First-principles data

Mg2PdCu in P4/mmm | r2SCAN | permittivity at 633 nm (ε1) -12 | permittivity at 633 nm (ε2) 6.1
Sr2BiF8 in Immm | r2SCAN | permittivity at 633 nm (ε1) 1.7 | permittivity at 633 nm (ε2) 1.1
La2PtCu4Ga3 in P-4m2 | r2SCAN | permittivity at 633 nm (ε1) -8.0 | permittivity at 633 nm (ε2) 15
YbCu2Si2 in I4/mmm | r2SCAN | permittivity at 633 nm (ε1) -0.21 | permittivity at 633 nm (ε2) 11